Computed values

When substitutional Ge on the Ga site near the interface of Si₃N₄ on the polar faces of GaN (3.2 Å from the Si₃N₄/Ga-face GaN(0001) interface (interface 1), on the GaN side) is calculated with DFT (r2SCAN) (remark: one site in one model; shallow levels aren't counted), the stable charge across the gap of GaN is 1 e.